Simulation summary

* MgFeGe (magnesium iron germanide) (space group Pnma, No. 62): DFT-PBE crystal density 5.40 g/cm³, E_compound − E_competing phases 62 meV atom⁻¹, cohesive energy per atom 3.51 eV atom⁻¹, DOS at the Fermi level 0.74 per eV per atom
* YNi2Ge2 (yttrium nickel germanide) (space group I4/mmm, No. 139): DFT-r2SCAN crystal density 7.34 g/cm³, E_compound − E_competing phases -54 meV atom⁻¹, cohesive energy per atom 4.95 eV atom⁻¹, DOS at the Fermi level 0.61 per eV per atom
* GdLuCu2Se4 (space group Pc): r2SCAN+rVV10 crystal density 7.81 g/cm³, E_compound − E_competing phases 22 meV atom⁻¹, cohesive energy per atom 4.87 eV atom⁻¹
* Hf5SnC3S (space group R3m, No. 160): DFT-r2SCAN crystal density 11.64 g/cm³, E_compound − E_competing phases 8 meV atom⁻¹, cohesive energy per atom 7.24 eV atom⁻¹, DOS at the Fermi level 0.22 per eV per atom